{"formula": "MoNiSi", "sg": "F-43m", "case": "on the lattice of MoIrSi", "xc": "DFT (PBEsol)", "lowest ω_opt(Γ) (< 0 if imaginary) [cm⁻¹]": 181.7}